gaseous Li(OH), name: hydroxolithium by PBE0-D3(BJ)//ωB97X-D3(BJ) (remark: not checked against measurements) → IE_v 9.11 eV, adiabatic ionisation potential (AIP) 8.66 eV, electron affinity at the fixed neutral geometry 0.28 eV
amorphous In-Zn-O with In:Zn = 1:1, O atom (bonded to 4 Zn; 3.94 Å from the defect) at an O vacancy (charge 0; the missing O was bonded to 1 In and 3 Zn; nearest metals In at 1.5 Å, Zn at 1.7 Å, Zn at 2.4 Å, Zn at 2.4 Å and In at 3.4 Å) by r2SCAN (remark: not checked against measurements; a learned potential made the glass; with the core hole its sign may differ) → initial-state oxygen 1s core-electron binding energy minus its mean value in the film without defects -0.11 eV, O 1s binding energy shift without final-state effects, relative to the same atom in the absence of the defect 0.08 eV